First-principles data

NiFeP (P-62m, No. 189) by DFT (r2SCAN) => energy of the cheapest swap of two unlike atoms 0.18 eV
Hf3CuN (Cmcm) by DFT (r2SCAN) => energy of the cheapest swap of two unlike atoms 3.84 eV
epsilon-Al8Fe5 by DFT (r2SCAN) => energy of the cheapest swap of two unlike atoms 0.39 eV
AgCuCdSiS4 (I-4) by DFT (r2SCAN) => energy of the cheapest swap of two unlike atoms 0.17 eV